At the r2SCAN meta-GGA level, monoclinic Cs<sub>2</sub>CdZn<sub>2</sub>O<sub>4</sub> [C2/m] shows an E<sub>form</sub> of -1.42 eV/atom.
At the r2SCAN meta-GGA level, hexagonal La<sub>2</sub>ZnSi<sub>3</sub> [P-6m2] shows an E<sub>form</sub> of -0.76 eV/atom.
According to r2SCAN meta-GGA, La4MnGa12 [Im-3m] has an E<sub>form</sub> of -0.56 eV/atom.
At the r2SCAN meta-GGA level, orthorhombic Ba<sub>6</sub>Au<sub>2</sub>P [Pnnm] shows an E<sub>form</sub> of -0.68 eV/atom.
According to r2SCAN meta-GGA, tetragonal Ba<sub>2</sub>Au<sub>4</sub>InGa<sub>3</sub> [P-4m2] has an E<sub>form</sub> of -0.63 eV/atom.
According to r2SCAN meta-GGA, orthorhombic Nb<sub>3</sub>Au [Cmmm] has an E<sub>form</sub> of -0.11 eV/atom.
At the r²SCAN+rVV10 level, monoclinic In<sub>2</sub>Ge<sub>3</sub>Br<sub>8</sub> [C2/m] shows an E<sub>form</sub> of -0.57 eV/atom.
According to r²SCAN+rVV10, cubic Fr<sub>2</sub>YAgCl<sub>6</sub> [Fm-3m] has an E<sub>form</sub> of -2.21 eV/atom.
According to r2SCAN meta-GGA, UPtAl [P-62m] has an E<sub>form</sub> of -0.88 eV/atom.
At the r2SCAN meta-GGA level, tetragonal Sr<sub>5</sub>Pd<sub>2</sub>Ge [I4/mcm] shows an E<sub>form</sub> of -0.55 eV/atom.
At the r2SCAN meta-GGA level, triclinic EuNp(PO<sub>4</sub>)<sub>2</sub> [P-1] shows an E<sub>form</sub> of -3.10 eV/atom.
At the r²SCAN+U level, trigonal LiAgUCl<sub>6</sub> [P-31c] shows an E<sub>form</sub> of -1.76 eV/atom.
At the r²SCAN+U level, tetragonal CuMgFeF<sub>6</sub> [P4<sub>2</sub>nm] shows an E<sub>form</sub> of -2.73 eV/atom.
At the r2SCAN meta-GGA level, monoclinic Au<sub>2</sub>ZnAl [Cm] shows an E<sub>form</sub> of -0.28 eV/atom.
At the r2SCAN meta-GGA level, hexagonal ZrTiSbP [P-6m2] shows an E<sub>form</sub> of -1.14 eV/atom.
At the r2SCAN meta-GGA level, monoclinic La<sub>3</sub>Cu<sub>4</sub>Ga<sub>2</sub> [C2/m] shows an E<sub>form</sub> of -0.37 eV/atom.
At the r2SCAN meta-GGA level, triclinic Cu<sub>7</sub>Zn<sub>4</sub>Ga [P-1] shows an E<sub>form</sub> of -0.09 eV/atom.
At the r²SCAN+rVV10 level, monoclinic Tl<sub>3</sub>AmS<sub>3</sub> [P2<sub>1</sub>/m] shows an E<sub>form</sub> of -1.00 eV/atom.
According to r2SCAN meta-GGA, rhombohedral RbCuRu<sub>2</sub>O<sub>8</sub> [R-3] has an E<sub>form</sub> of -0.99 eV/atom.
At the r²SCAN+rVV10 level, TiRb2I6 [Fm-3m, No. 225] shows an E<sub>form</sub> of -1.26 eV/atom.
According to r2SCAN meta-GGA, orthorhombic VCrB<sub>4</sub> [Immm] has an E<sub>form</sub> of -0.55 eV/atom.
At the r2SCAN meta-GGA level, TiFeSn [Pnma] shows an E<sub>form</sub> of -0.18 eV/atom.
According to r²SCAN+U+rVV10, monoclinic Pb<sub>3</sub>VBr<sub>2</sub>Cl<sub>6</sub> [C2/m] has an E<sub>form</sub> of -1.28 eV/atom.
According to r2SCAN meta-GGA, orthorhombic RbNiPuS<sub>3</sub> [Cmcm] has an E<sub>form</sub> of -1.49 eV/atom.